First-principles data

With r²SCAN with the RPA's correction, we obtain for a neutral Pt monovacancy in stumpflite (PtSb) a formation energy of a neutral Pt vacancy including the random phase approximation correction of 0.79 eV. With r²SCAN, we obtain for Al1 Si2 Y2 (Immm) a calculated density of 4.26 g/cm^3, a decomposition energy (negative if stable) of -7 meV/atom, a cohesive energy (E_coh) of 5.01 eV/atom and an electronic density of states at the Fermi level N(EF) of 0.47 per eV per atom. Calculations on Cu16 Mg8 Mo1 Sn7 Te32 (I4̄2m) with r²SCAN+rVV10 yield an average volume per atom of 29.4 A^3/atom. Calculations on Be2 Cu1 Ga1 Te4(110) surface (I4̄) with r²SCAN (remark: may be polar) yield a surface energy of 0.46 J/m2. Calculations on Cd1 Te2 Zn1 (I4̄2d) with a fit to the RPA's screening (on r²SCAN's bands) yield a screening parameter of 1.15 Å⁻¹. With r²SCAN, we obtain for B1 Cu1 Pt2 (Cmcm) an average volume per atom of 12.4 A^3/atom. With r²SCAN, we obtain for Ge1 Pt1 Sb1 (Pbca) an average volume per atom of 20.3 A^3/atom. With HSE06, we obtain for Pb2LuTaO6 (Fm-3m) an E_form of -2.34 eV/atom. With the study of adsorption in HSE06+D4 (starting from r²SCAN's structures), we obtain for Ba1 O4 Y2(001) surface (Pnma) a HSE06-D4 adsorption energy of NH₃ of -0.95 eV. Calculations on a dilute Au dopant in rocksalt HfN with r²SCAN yield a gold heat of solution of 4.70 eV, an enthalpy of solution of Au at saturation of 5.05 eV and a lattice volume change per dissolved gold atom of 19.2 Å3. Calculations on Sb3 Zr4(110) surface (I4̄3d) with r²SCAN yield a WF of 3.22 eV. With r²SCAN, we obtain for TaRe2B (Cmcm) an E_form of -0.47 eV/atom.